Calculations on the P atom at the coherent Rh/Ru interface with Rh(111) ∥ Ru(0001) (interfacial solute density of one atom per 0.75 nm², 1:1 surface cells in coincidence at 0°, ruthenium layer strained by -0.6% and -0.6%) with r2SCAN meta-GGA (remark: this method missed its lab check; an idealized interface, with no sites tried inside the Ru; the host has moments that may be an artifact; the conductor would break within itself first) yield a Rice-Wang change in work of separation per solute atom, solute on the Rh fracture surface (negative if embrittling) of -1.85 eV and a ΔW_sep per unit area, solute staying with the Rh slab on separation of -0.39 J/m^2.
Calculations on the reaction Mo(C6H6)2(g) + Si2Cl6(g) + 3 H2(g) → MoSi2(s) + 2 C6H6(g) + 6 HCl(g) with RPBE//rev-vdW-DF2 (remark: this method missed its lab check, putting depositions too far uphill) yield a reaction energy without zero-point or thermal corrections of 0.76 eV, a Gibbs free energy of reaction at 200 °C and 1 bar partial pressure of each gas of -1.42 eV, a Gibbs free energy of reaction at 300 °C and 1 bar partial pressure of each gas of -1.87 eV and a Gibbs free energy of reaction at 400 °C and 1 bar partial pressure of each gas of -2.31 eV.